Simulation summary

Crystal & Space group & Case & Functional & Remark & Work function φ [eV] \\
\hline
hexagonal vanadium zinc nitride (V2ZnN) & P6_3/mmc & (10-10) face, 9.9 Å thick layer & PBEsol & - & 4.13 \\
LaCuIn2 & Cmcm & (001) surface, 10.9 Å film & PBEsol & - & 4.01 \\
Pd2Zn5 & - & (100) film, about 13 Å thick & PBEsol & - & 4.46 \\
tetragonal yttrium nickel antimonide (YNi2Sb2) & P4/nmm & (100) face, 8.7 Å thick layer & LDA & - & 4.42 \\
monoclinic HfTaS2Se2 & Cm & sheet, thickness of 2 layers & optB88-vdW & doubtful & 5.08 \\
monoclinic Ga-Al compound Ga5Al7 & C2/m & (100) face, 13.1 Å thick layer & vdW-DF-cx & - & 4.08 \\
Ag3ZnIn3 & P63/mmc & (0001) surface, 11.1 Å film & HSE06 & - & 4.10 \\
orthorhombic Fe-Pd compound Fe2Pd7 & Fmmm & (001) face, 11.6 Å thick layer & HSE06 & - & 4.65 \\
Cu8Al & - & (100) film, about 8 Å thick ({110} on the underlying cubic axes), with Ag for the outermost Cu & LDA & doubtful & 4.66 \\
Pt2Au & P-3m1 & (0001) surface, 20.9 Å film & WC & - & 6.12 \\
cubic Ag-Cu-Sn compound AgCuSn & F-43m & (110) face, 10.7 Å thick layer & r2SCAN & - & 4.50 \\
Pt4Pd3 & Immm & (010) surface, 3.9 Å film & HSE06 & - & 5.42 \\
Pt2Si3 & P63/mmc & (10-10) surface, 13.5 Å film & LDA & - & 5.16 \\
Au8In2Ge & Immm & (001) surface, 11.8 Å film & TM & - & 4.39 \\
Fe8N & - & (101) film, about 8 Å thick, with Mn for the outermost Fe & r2SCAN & - & 4.43 \\
cubic Mg-Y-Sc-Al compound MgYScAl & F-43m & (110) face, 10.0 Å thick layer & HSE06 & - & 3.93 \\
trigonal Ta2TiSiC4 & P3m1 & (11-20) face, 8.2 Å thick layer & LDA & - & 4.23 \\
La4YSe5 & I4/mmm & (110) surface, 8.9 Å film & PBEsol & - & 2.39 \\
half-Heusler MgPdSb & F-43m & (110) face, 19.9 Å thick layer & vdW-DF2 & - & 4.34 \\
monoclinic molybdenum arsenide (Mo2As3) & P2_1/m & (001) face, 8.6 Å thick layer & r2SCAN & - & 4.90 \\
tetragonal gold tin phosphide (AuSn5P4) & I4/mmm & (110) face, 11.1 Å thick layer & rev-vdW-DF2 & - & 4.72 \\
orthorhombic Co-Ni-Cu compound Co6Ni3Cu & Amm2 & (110) face, 7.6 Å thick layer & HSE06 & doubtful: the run may have ended in a false, metastable or unconverged electronic or spin state & 4.24 \\
V3Mo2Ru & P4/mmm & (110) surface, 6.4 Å film & HSE06 & - & 4.76 \\
La2Ag2O5 & C2/m & (100) surface, 12.3 Å film & r²SCAN+D3(BJ) & doubtful & 4.81 \\
monoclinic niobium tin platinum sulfide (NbSn2PtS8) & P2/m & sheet, 1L nanosheet & HSE06+D3(BJ) & doubtful & 5.62 \\
MnP-type PdSn & - & (110) face, 9.9 Å thick layer & MS-PBEl & - & 4.30 \\
BaAgSi & Immm & (100) surface, 6.7 Å film & BLYP & - & 2.44 \\
tetragonal Au-Cu compound AuCu2 & I4/mmm & (110) face, 8.6 Å thick layer & r²SCAN+SOC & - & 4.95 \\
trigonal calcium scandium copper germanide (CaScCu2Ge2) & P-3m1 & (11-20) face, 8.4 Å thick layer & LDA & - & 4.08 \\
Yb-In compound YbIn3 & - & (111) film, ~8 Å thick, outermost In replaced by Ga & MS-B86bl & - & 3.10 \\
tetragonal Sc-Ni-Zn compound ScNi2Zn & P4/mmm & (110) face, 6.6 Å thick layer & HSE06 & - & 4.07 \\
Sc2Ni2Si & Immm & (100) surface, 5.8 Å film & r2SCAN & - & 3.98 \\